Calculated properties

ordered SnPtS2.5Se1.5 (P3m1, trigonal), Ga substitutional on Pt (next to 6 S), 1 in 6 | r2SCAN+D3(BJ) (remark: doubtful: two programs disagree under rev-vdW-DF2) | lattice constant c: 22.22 angstrom
Mg2AlGa3O8 (R-3m) | r2SCAN | atomic volume: 10.2 Å³/atom